Task: estimate the DFT-r2SCAN result for Ge-site Se (SeGe) in zinc-blende Ge₀.₅Si₀.₅ (ordered cell, defect charge +1, 1 unpaired spin).
Answer: distance from Se to Si (the nearest Si) 2.52 Å, stretching force constant between Se and Si (the nearest Si) 2.7 eV/Å², distance from Se to Si (the 2nd to 4th nearest Si) 2.57 Å and stretching force constant between Se and Si (the 2nd to 4th nearest Si) 1.2 eV/Å²

Q: What does DFT-PBEsol give for a substitutional Se atom (SeSi) in Si-I (charge state +1, 1 unpaired electron) (remark: from a small supercell, whose images affect the defect strongly)?
A: The distance from Se to Si (the 3 nearest Si) is 2.52 Å, the stretching force constant between Se and Si (the 3 nearest Si) is 2.4 eV/Å², the distance from Se to Si (the 4th nearest Si) is 2.53 Å and the stretching force constant between Se and Si (the 4th nearest Si) is 2.9 eV/Å².